DFT results

## triclinic In<sub>2</sub>Ga<sub>2</sub>B<sub>4</sub>As<sub>5</sub>P<sub>3</sub> in No. 1
DFT-PBEsol results
volume: 17.8 Å³ per atom